Computed values

BF3 adsorbed on hydroxylated wurtzite ZnO(0001), with 5.6 bridging OH per nm², coverage 0.92 per nm², intact; r2SCAN+rVV10 (remark: the slab has an unscreened polarization field; a bond of the surface opens); net Bader charge of the adsorbate -0.06 e; adsorbate-induced shift of the vacuum level 1.68 eV
(EtCp)2Ru/Mo(110), bare surface, coverage 0.89 per nm², intact; r2SCAN+rVV10 (remark: partly dissociated, with a bond stretched by over 18%); net Bader charge of the adsorbate -1.52 e
HCO adsorbed on Ir(211) precovered with 1.6 hfac per nm², 1.82 nm² cell, hfac: hexafluoroacetylacetonate; rev-vdW-DF2; net Bader charge of the adsorbate -0.26 e; ΔΦ (after minus before adsorption) -0.07 eV; highest harmonic wavenumber of the adsorbate 2903 cm^-1
ZnEt2 adsorbed on bare Cu(110), coverage 0.93 per nm², intact; r2SCAN+rVV10; net Bader charge of the adsorbate -0.10 e; change in surface work function due to the adsorbate -0.53 eV
Mo(CO)6 adsorbed on GaN(0001) with NH2 on 3/4 of the top Ga atoms and NH3 on the remaining 1/4, coverage 0.95 per nm², intact; r2SCAN+rVV10 (remark: the slab has an unscreened polarization field); net Bader charge of the adsorbate -0.03 e; adsorbate-induced shift of the vacuum level 0.04 eV
SiH2Cl on Ni/Si-terminated NiSi(111) with 8.6 preadsorbed CO per nm², 1.16 nm² cell; rev-vdW-DF2 (remark: the layer rearranges into a higher form than its reference, and a lower one may exist); net Bader charge of the adsorbate 0.10 e; ΔΦ (after minus before adsorption) 0.03 eV; highest harmonic wavenumber of the adsorbate 2186 cm^-1
NH-precovered Ru(0001) (5.7 NH per nm²) with adsorbed Ru(PF3)5, 1.59 nm² cell; rev-vdW-DF2; net Bader charge of the adsorbate -0.09 e; ΔΦ (after minus before adsorption) 0.08 eV; highest harmonic wavenumber of the adsorbate 905 cm^-1
CHC on the (211) surface of rhodium precovered with 19.7 oxygen atoms per nm², 1.07 nm² cell; rev-vdW-DF2 (remark: the surface itself rearranges; the layer rearranges into a higher form than its reference, and a lower one may exist; an adsorbed state may be short-lived; may include a further rebuilding of the surface); net Bader charge of the adsorbate -0.25 e; ΔΦ (after minus before adsorption) -0.12 eV; highest harmonic wavenumber of the adsorbate 3002 cm^-1